Simulation summary

Task: estimate the PBEsol ΔSCF on r2SCAN+rVV10 geometries result for a surface Hf atom (bonded to 6 O, and to O of the adsorbate; 1.6 Å below the adsorbate-free surface's top heavy atom) beside the adsorbed product of the step O-Hf(C5H5)(NMe2)2* + H2O → O-Hf(C5H5)(NMe2)(OH)* + HNMe2 (earlier: HfCp(NMe2)3 binds at O-H and loses NMe2 as HNMe2) on hydroxylated monoclinic HfO2 (-111) facet with 2.3 terminal OH and 2.3 μ-OH groups per nm² (adsorbed at an areal density of 0.76/nm²) (remark: its lab check passed, but had no case like this; the product may have lower forms; less sure for a transition metal in a compound).
Answer: Hf 4f7/2 chemical shift referenced to the substrate's own Hf 4f7/2 line 0.16 eV